Computed values

With r2SCAN + Landauer transport, we obtain for P_Ru substitution at the Σ3 (111)[1-10] STGB in CsCl-type RuAl (GB solute coverage = 6.49 atoms nm⁻²) (remark: this method missed its lab check on pure metals' clean boundaries; the functionals differ widely on the added resistance; may not be converged) an increase in resistance-area product over the clean boundary of 0.11 fΩ m², an AR of 1.61 fΩ m², an average probability of electron reflection of 69.1 % and a Landauer conductance per unit area of 0.4291 ×10¹⁵ S/m².
Calculations on tungsten at the symmetric [-111] tilt boundary Σ7 (321) of bcc molybdenum (Mo-site substitution, solute areal density 2.69 nm⁻²) with LAK + Landauer transport (remark: the same calculation in r2SCAN missed its lab check on pure metals' clean boundaries; the solute hardly binds there; the solute's site lies off the boundary plane; may not be converged) yield an increase in resistance-area product over the clean boundary of 0.028 fΩ m², an AR of 0.830 fΩ m², an average probability of electron reflection of 48.7 % and a Landauer conductance per unit area of 0.5869 ×10¹⁵ S/m².
With r2SCAN + Landauer transport, we obtain for Co at the (10-11)[1-210] symmetric tilt grain boundary in hcp Ru (substituting for Ru, 7.6 solute atoms per nm²) (remark: this method missed its lab check on pure metals' clean boundaries; the functionals differ widely on the added resistance; what a magnetic solute adds depends strongly on the functional; the functionals differ on the solute's moment; may not be converged) an increase in resistance-area product over the clean boundary of 0.081 fΩ m², an AR of 0.365 fΩ m², an average probability of electron reflection of 37.3 % and a Landauer conductance per unit area of 1.019 ×10¹⁵ S/m².
With r2SCAN + Landauer transport, we obtain for interstitial O at the 31° (-5 -3 4)/(-3 2 1) asymmetric grain boundary in θ-CuAl2 (rank 29 among 88 sites, lowest MLIP energy first, solute density 0.91 nm⁻²) (remark: this method missed its lab check on pure metals' clean boundaries) an increase in resistance-area product over the clean boundary of 0.042 fΩ m², an AR of 1.04 fΩ m², a mean electron reflection probability for incidence from the (-5 -3 4) grain of 50.4 %, a mean electron reflection probability for incidence from the (-3 2 1) grain of 48.9 % and a Landauer conductance per unit area of 0.4769 ×10¹⁵ S/m².
With PBEsol + Landauer transport, we obtain for Ni-for-Al substitution at the Σ7 [-111] (321) symmetrical tilt GB of NiAl (CsCl prototype) (GB solute coverage = 1.09 atoms nm⁻²) (remark: the same calculation in r2SCAN missed its lab check on pure metals' clean boundaries; may not be converged; the boundary changed form in its last relaxation) an increase in resistance-area product over the clean boundary of 0.035 fΩ m², an AR of 0.744 fΩ m², an average probability of electron reflection of 43.8 % and a Landauer conductance per unit area of 0.5888 ×10¹⁵ S/m².
Calculations on Si at the Σ9 (221)[1-10] symmetric tilt grain boundary in fcc Ir (interstitial, 4.51 solute atoms per nm²) with PBEsol + Landauer transport (remark: the same calculation in r2SCAN missed its lab check on pure metals' clean boundaries; may not be converged) yield an increase in resistance-area product over the clean boundary of 0.064 fΩ m², an AR of 0.674 fΩ m², an average probability of electron reflection of 57.1 % and a Landauer conductance per unit area of 0.8462 ×10¹⁵ S/m².
With PBEsol + Landauer transport, we obtain for B solute at the fcc Rh Σ3 (111)[1-10] STGB (coherent twin) (interstitial solute, areal density 5.33 nm⁻²) (remark: the same calculation in r2SCAN missed its lab check on pure metals' clean boundaries; the solute hardly binds there; the solute's site lies off the boundary plane; may not be converged) an increase in resistance-area product over the clean boundary of 0.124 fΩ m², an AR of 0.202 fΩ m², an average probability of electron reflection of 30.7 % and a Landauer conductance per unit area of 1.524 ×10¹⁵ S/m².
Calculations on sulfur at the symmetric [1-10] tilt boundary Σ3 (112) of fcc copper (Cu-site substitution, solute areal density 6.39 nm⁻²) with r2SCAN + Landauer transport (remark: this method missed its lab check on pure metals' clean boundaries; may not be converged) yield an increase in resistance-area product over the clean boundary of 0.555 fΩ m², an AR of 0.660 fΩ m², an average probability of electron reflection of 42.7 % and a Landauer conductance per unit area of 0.6462 ×10¹⁵ S/m².
Calculations on the L12 Al3Sc Σ5 (210)[001] symmetric tilt boundary with Ti replacing Sc (GB solute coverage = 0.89 atoms nm⁻²) with PBEsol + Landauer transport (remark: the same calculation in r2SCAN missed its lab check on pure metals' clean boundaries; may not be converged) yield an increase in resistance-area product over the clean boundary of 0.020 fΩ m², an AR of 1.50 fΩ m², an average probability of electron reflection of 46.5 % and a Landauer conductance per unit area of 0.3094 ×10¹⁵ S/m².
Calculations on substitutional Ti on Si sites at the Σ11 (113)[1-10] STGB in fluorite CoSi2 (GB solute coverage = 2.13 atoms nm⁻²) with PBEsol + Landauer transport (remark: the same calculation in r2SCAN missed its lab check on pure metals' clean boundaries; may not be converged) yield an increase in resistance-area product over the clean boundary of 0.7 fΩ m², an AR of 2.57 fΩ m², an average probability of electron reflection of 67.6 % and a Landauer conductance per unit area of 0.2626 ×10¹⁵ S/m².
With r2SCAN + Landauer transport, we obtain for S at the asymmetric 104° grain boundary (2 -3 5)/(-1 0 -1) in MnP-type NiSi (lowest arrangement found, 3.16 solute atoms per nm²) (remark: this method missed its lab check on pure metals' clean boundaries; the solute changed the boundary's structure; a lower structure may exist; may not be converged) an increase in resistance-area product over the clean boundary of 0.29 fΩ m², an AR of 2.22 fΩ m², a mean electron reflection probability for incidence from the (2 -3 5) grain of 55.5 %, a mean electron reflection probability for incidence from the (-1 0 -1) grain of 58.8 % and a Landauer conductance per unit area of 0.2570 ×10¹⁵ S/m².
Calculations on interstitial F at the (112)[1-10] symmetric tilt grain boundary in C11b MoSi2 (GB solute coverage = 1.22 atoms nm⁻²) with PBEsol + Landauer transport (remark: the same calculation in r2SCAN missed its lab check on pure metals' clean boundaries; may not be converged; sensitive to the cell, as the crystal has few channels) yield an increase in resistance-area product over the clean boundary of -5.5 fΩ m², an AR of 8.13 fΩ m², an average probability of electron reflection of 54.0 % and a Landauer conductance per unit area of 0.06640 ×10¹⁵ S/m².
Calculations on B_i at the (131) twin boundary in TiSi2 (C54) (solute density 2.74 per nm², axis labels chosen so that a < b < c) with r2SCAN + Landauer transport (remark: this method missed its lab check on pure metals' clean boundaries; may not be converged) yield an increase in resistance-area product over the clean boundary of -0.17 fΩ m², an AR of 1.77 fΩ m², an average probability of electron reflection of 52.5 % and a Landauer conductance per unit area of 0.2961 ×10¹⁵ S/m².